trigonal Sn3SeTe2 (#164) by GGA-PBEsol (remark: without LO-TO splitting) → highest zone-center phonon frequency 144 cm-1
Sc4Au3In (R-3m) by r2SCAN meta-GGA → formation energy -0.79 eV/atom
monoclinic hafnium aluminum carbide (Hf2AlC) (#12) by r2SCAN meta-GGA → lattice constant a 5.652 Å, lattice constant b 3.264 Å, lattice constant c 7.409 Å, density 9.950 g/cm³, mean distance to the nearest neighbour 2.445 Å, mean distance from C to its 6 nearest neighbours 2.261 Å; vs measured: Hf2AlC (P63/mmc): density 9.94 g/cm³ (theoretical density from lattice parameters)
LiHS (Ama2) by PET-OMAD-S (machine-learned potential) → formation energy -0.79 eV/atom; vs measured: LiHS (phase not stated): formation enthalpy -254.4 kJ/mol
α-NaFeO2-type SrHfN2 (R-3m), +2% biaxial strain in the (0001) plane, other dimensions held by GGA-PBEsol → computed smallest direct gap 0.849 eV
trigonal gold tin indium antimonide (Au2SnInSb) (#156) by rVV10 → density of states within about 0.2 eV of the Fermi level 0.456 states/eV per atom
anti-ThCr2Si2-type La2BiO2, shear strain of +3.38% between the [001] and [100] directions by HSE06 hybrid DFT → lowest optical phonon at the zone centre (negative if imaginary) 54.84 cm⁻¹
trigonal TaNbSi3C5 (#156) by PET-OMat-S (machine-learned potential) (remark: without LO-TO splitting) → highest zone-center phonon frequency 784 cm-1
tetragonal ordered Mg0.5Cd0.5Se (#115) by DD-RSH-CAM → computed band gap 2.90 eV
LaRh2Si2N (I4/mmm), +4.5% biaxial strain in the (100) plane by r2SCAN meta-GGA → lowest optical phonon at the zone centre (negative if imaginary) 91.29 cm⁻¹
tetragonal ordered Ga0.2Al0.8Sb (#119) by r2SCAN meta-GGA (remark: without LO-TO splitting) → highest zone-center phonon frequency 341 cm-1
TiAs2O6Cl2 (P-3) by HSE06+D3(BJ) → elastic constant C33 16.32 GPa, elastic constant C44 8.82 GPa, Poisson's ratio (Hill average) 0.114
InAsSSe3 (P1) by r2SCAN meta-GGA → volume 29.1 Å³/atom
L10 NiPt (#123) by AM05 → net magnetic moment 0.51 μB/atom; vs measured: NiPt (disordered, Fm-3m): saturation moment per atom 0.25 μB (disordered, vibrating sample magnetometer)
rhombohedral BaAs2Te4 (#166) by r2SCAN+rVV10 → volume 31.7 Å³/atom
trigonal magnesium mercury zinc selenide (MgHgZnSe3) (#156), biaxially strained by -3% in the (11-20) plane, cell otherwise fixed by r2SCAN meta-GGA → lowest optical phonon at the zone centre (negative if imaginary) 21.04 cm⁻¹
Ga2S2Se (Imm2) by M06-SX → computed band gap 1.97 eV
Al5N2As2Sb (R3m) by GGA-PBEsol (remark: without LO-TO splitting) → highest zone-center phonon frequency 673 cm-1
Cu2O (Pn-3m), +1.5% uniaxial strain along [110] by B3LYP → computed band gap 2.50 eV; vs measured: unstrained Cu2O (Pn-3m): band gap 2.17 eV (300 K, direct)
tetragonal Ca4CoCuAg2N2 (#139), lattice fixed to that of Sr4CoCuAg2N2 by HSE06 hybrid DFT → computed band gap 0.00 eV
cubic N2H8AtCl (#216) by MS1 → formation energy -0.50 eV/atom
monoclinic HgZnSeS (#9), ε_[010] = +2.4%, uniaxial by GGA-PBEsol → lowest optical phonon at the zone centre (negative if imaginary) 33.45 cm⁻¹
hexagonal intermetallic ZnNi2Cu3 (#191) by HSE06 hybrid DFT → bulk modulus 126 GPa
Ge2Si (P-3m1), +1.5% biaxial strain in the (0001) plane, other dimensions held by TASK → computed band gap 0.84 eV
rhombohedral Li3MoO3F3 (#146), (0001)-plane biaxial strain: +2% by r2SCAN meta-GGA → static dielectric constant 10.8
rhombohedral Zn4SSe2Te (#160) by HISS → computed band gap 0.00 eV
cubic intermetallic ZrCuIn (#216) by HSEsol → lowest optical phonon at the zone centre (negative if imaginary) 180.6 cm⁻¹
rhombohedral intermetallic BaSrPdGa (#160) by vdW-DF (remark: doubtful: it relaxed to a cell whose proportions differ from the given one's by over 8%) → volume 36.9 Å³/atom
tetragonal intermetallic Cd2SnPbBi4 (#82) by SCAN → density of states within about 0.4 eV of the Fermi level 0.238 states/eV per atom
tetragonal rubidium gold carbide (RbAuC2) (#123) by r2SCAN meta-GGA → volume 26.2 Å³/atom
Ge2Si3 (Imma) by r2SCAN meta-GGA → volume 21.1 Å³/atom
cubic intermetallic HfPtCuIn (#216) by r2SCAN meta-GGA → volume 17.0 Å³/atom